Simulation summary

clean Ru(0001) surface, reaction Ru(tmm)(CO)3 → Ru(tmm)(CO)2* + CO* (Ru(tmm)(CO)3 = tricarbonyl(trimethylenemethane)ruthenium) at a full inhibitor layer of (dimethylamino)trimethylsilane (bound by SiMe3(NMe2) → SiC5H14N* + ½ H2; 1.9 per nm²), less one molecule per cell,, supercell area 1.57 nm², p_gas = 10 Pa; transition-state theory on rev-vdW-DF2//r2SCAN+rVV10 (remark: not checked against measurements; no saddle was found; the products lie above the transition state; with estimated vibrations); log10 of forward reaction events per site per second at 250 °C, disregarding the reverse reaction: 4.2
methyl-functionalized amorphous SiO2 (model of SiOCH) with 2.8 Si-CH3/nm² and 1.4 OH/nm², reaction O-H* + Mo(C6H6)2 → O-Mo(C6H6)(C6H6·H)*, supercell area 1.45 nm², p_gas = 10 Pa; transition-state theory on optB88-vdW//r2SCAN+rVV10 (remark: r2SCAN+rVV10 missed its lab check on sticking probabilities; a lower path may exist; a structure isn't fully relaxed; one patch of a glass that a learned potential made; the slab may have a lower form); log10 of forward reaction events per site per second at 250 °C, disregarding the reverse reaction: -4.9
bare TiN(100), reaction SiMe3(OMe) → SiMe3* + OMe* (SiMe3(OMe) = methoxytrimethylsilane), 1.16 nm² cell, gas at 10 Pa; transition-state theory on optB88-vdW//r2SCAN+rVV10 (remark: r2SCAN+rVV10 missed its lab check on sticking probabilities; a higher saddle may lie on the way; no saddle was found; the path is probably at a poor site); log10 of forward reaction events per site per second at 250 °C, disregarding the reverse reaction: 4.0
disordered RuO2 layer on Ru(0001), with 3.8 OH per nm² (a model of ruthenium's native oxide), reaction MoCl5 → MoCl4* + Cl* at a full inhibitor layer of bis(dimethylamino)dimethylsilane (bound by SiMe2(NMe2)2 + H* → SiC4H12N* + C2H7N; 1.9 per nm²), 1.57 nm² cell, gas at 10 Pa; transition-state theory on rev-vdW-DF2//r2SCAN+rVV10 (remark: not checked against measurements; from a constrained structure, not a true saddle; its electronic state is in doubt; one patch of a glass that a learned potential made; other bonds change too; the adsorbed precursor is ionized, so this holds only at about one per cell; with estimated vibrations); log10 of forward reaction events per site per second at 400 °C, disregarding the reverse reaction: 4.1
a-MoO3 with 4.1 OH/nm² (Mo native oxide model), reaction [C2H3O2]* + Hf(NMe2)4 → NMe2* + [C2H3O2]Hf(NMe2)3* (Hf(NMe2)4 = tetrakis(dimethylamido)hafnium) at a full inhibitor layer of acetic acid (bound by AcOH + OH* → C2H3O2* + H2O; 4.1 per nm²), supercell area 1.46 nm², p_gas = 10 Pa; transition-state theory on r2SCAN+rVV10 (remark: not checked against measurements; a lower path may exist; a structure isn't fully relaxed; from a constrained structure, not a true saddle; includes a rearrangement of the surface; one patch of a glass that a learned potential made; the reference layer relaxed to a lower form; with estimated vibrations); log10 of forward reaction events per site per second at 250 °C, disregarding the reverse reaction: 4.1
bare amorphous HfO2 surface, reaction BuSH → SBu* + H* (by S-H scission; BuSH = butanethiol), supercell area 1.19 nm², p_gas = 10 Pa; transition-state theory on r2SCAN+rVV10 (remark: this method missed its lab check on sticking probabilities; no saddle was found; one patch of a glass that a learned potential made); log10 of forward reaction events per site per second at 250 °C, disregarding the reverse reaction: 4.4
clean Ir(111) surface, reaction MoO2Cl2 → MoO2Cl* + Cl*, supercell area 1.02 nm², p_gas = 10 Pa; transition-state theory on optB88-vdW//r2SCAN+rVV10 (remark: r2SCAN+rVV10 missed its lab check on sticking probabilities; a higher saddle may lie on the way; the adsorbed molecule has a nearly broken bond); log10 of forward reaction events per site per second at 250 °C, disregarding the reverse reaction: 4.2
β-Si3N4(0001) with 6.0 OH and 6.0 NH per nm², reaction O-H* + Mo(C6H6)2 → O-Mo(C6H6)(C6H6·H)*, 1.50 nm² cell, gas at 10 Pa; transition-state theory on r2SCAN+rVV10 (remark: this method missed its lab check on sticking probabilities; a lower path may exist; a structure isn't fully relaxed; the slab has a lower form); log10 of forward reaction events per site per second at 250 °C, disregarding the reverse reaction: -9.2